DFT results

amorphous SiO2 with 4.1 OH/nm², reaction O-H* + O-Co(C5H5)* → (O)2Co* + CpH (later ligand exchange; following O-H* + CoCp2 → O-Co(C5H5)* + CpH; the grafted Co is bonded to one O and one OH of the surface), 1.45 nm² surface cell by r²SCAN+rVV10 (remark: one patch of a glass that a learned potential made) => Bader charge on the reacting O atom in the transition state -1.46 e, Bader charge on the reacting H atom in the transition state 0.39 e, Bader charge on the reacting Co atom in the transition state 1.24 e
amorphous Al2O3 with 7.2 OH/nm², reaction O-[C3H9Si]* + AlMe2(OiPr) → O-AlMe(OiPr)* + [C3H9Si]Me (AlMe2(OiPr) = isopropoxodimethylaluminium) at a full inhibitor layer of (dimethylamino)trimethylsilane (bound by SiMe3(NMe2) + H* → SiC3H9* + C2H7N; 2.7 per nm²), less one molecule per cell,, 1.11 nm² supercell by r²SCAN+rVV10 (remark: one patch of a glass that a learned potential made; the slab has a lower form) => Bader charge on the reacting O atom in the transition state -1.72 e, Bader charge on the reacting Si atom in the transition state 2.94 e, Bader charge on the reacting Al atom in the transition state 2.50 e, Bader charge on the reacting C atom in the transition state -0.79 e